Calculated properties

Crystal; Space group; Case; Functional; Remark; Surface energy [J/m2]
Y17Bi6GaO36; P1; (010) surface; DFT (r2SCAN); may be polar; 1.05